With r2SCAN+rVV10, we obtain for P4/mmm TaRu(110) on I4/mcm CuAl2(110), fit 2 an interface separation energy of 3.72 J/m2, a shortest distance across the interface of 2.48 angstrom and a ΔΦ (TaRu relative to CuAl₂) of 0.138 eV.

Calculations on orthorhombic Ru₂Si(001)/tetragonal Zr₂Si(101) with r2SCAN+rVV10 yield an interface separation energy of 4.52 J/m2, a shortest distance across the interface of 2.37 angstrom and a ΔΦ (Ru₂Si relative to Zr₂Si) of 1.36 eV.

Calculations on cubic Au(100)/cubic CdTe(100) with r2SCAN+rVV10 (remark: this method failed a lab check: work of separation) yield an interface separation energy of 1.37 J/m2.

Calculations on cubic NaF(100)/tetragonal InGaSb₂(001) [zincblende (100)] with r2SCAN+rVV10 yield an interface separation energy of 0.301 J/m2, a shortest distance across the interface of 2.11 angstrom and a dipole-induced potential shift at the interface of -1.90 eV.